compound  symmetry  system  functional  result
Sc4PdGa3  Pmm2  neutral Ga vacancy (site 3 of 3), 32-atom cell, from the pure elements  PET-MAD-S 1.6 (machine-learned potential)  defect formation energy 1.82 eV
monoclinic CdCa2I6  C2/m  -  HSE06+D3  calculated electronic band gap 3.53 eV